GaAlB₃N₅ [R3m], +0.75% isotropic strain within the (0001) plane by PBEsol => energy relative to the unstrained cell 1.682 meV/atom, mean in-plane stress, positive in tension 4.527 GPa
Cd₃Zn₃S₂Te₄ [P3m1], +2.25% shear, axes [11̄00] and [0001] by PET-OMAD-S (machine-learned potential) => energy relative to the unstrained cell 0.653 meV/atom, shear stress 0.298 GPa
Ga₃AlPN₃ [Pm], under uniaxial strain of -1.6% in the [100] direction by SevenNet-0 (machine-learned potential) => energy relative to the unstrained cell 1.614 meV/atom, uniaxial stress, positive in tension -2.363 GPa
NaCaLaF6 [P3], -3% biaxial strain in the (0001) plane by LDA => energy relative to the unstrained cell 10.92 meV/atom, mean in-plane stress, positive in tension -4.399 GPa
rubidium hexachlorozirconate (Rb₂ZrCl₆) [R3̄], +3.6% isotropic strain within the (112̄0) plane by r2SCAN+D3(BJ) => energy relative to the unstrained cell 6.578 meV/atom, mean in-plane stress, positive in tension 0.880 GPa
ordered In₀.₇₅Al₀.₂₅P [R3m], +2.25% shear, axes [112̄0] and [0001] by MACE-MPA-0 (machine-learned potential) => energy relative to the unstrained cell 1.074 meV/atom, shear stress 0.611 GPa
Al₂NP [P4̄m2], under uniaxial strain of -2.4% in the [100] direction by r2SCAN => energy relative to the unstrained cell 4.882 meV/atom, uniaxial stress, positive in tension -4.442 GPa
tetragonal lead titanium oxide, uniaxially strained by -3.6% along [100], zero transverse strain by MS-B86bl => energy relative to the unstrained cell 12.10 meV/atom, uniaxial stress, positive in tension -7.456 GPa